With r2SCAN ΔSCF on r2SCAN+rVV10 geometries, we obtain for a surface Ti atom (bonded to 5 N, and to F of the adsorbate; 0.1 Å above the adsorbate-free surface's top heavy atom; one of 4 alike) beside reacted SF6 (split into F2S (with no bond to the surface) and 4 × F (on Ti)) on bare TiN (100) substrate (0.86 nm⁻² coverage) (remark: its lab check passed, but had no case like this; other products may be lower) a Ti 2p3/2 binding energy shift relative to the substrate peak of 0.94 eV, a Ti 2p3/2 CLS in the initial-state approximation, relative to the substrate peak of 0.81 eV and a final-state term of ΔE_B(Ti 2p3/2) relative to the substrate peak of 0.13 eV. With RPBE ΔSCF on r2SCAN+rVV10 geometries, we obtain for a surface Ti atom (bonded to 8 Si, and to O of the adsorbate; 0.2 Å above the adsorbate-free surface's top heavy atom) beside intact adsorbed OH on clean C54-TiSi₂(001) (0.64 nm⁻² coverage) (remark: its lab check passed, but had no case like this; the thin slab distorts; the surface is metastable, as it has a lower form) a Ti 2p3/2 binding energy shift relative to the substrate peak of 1.04 eV.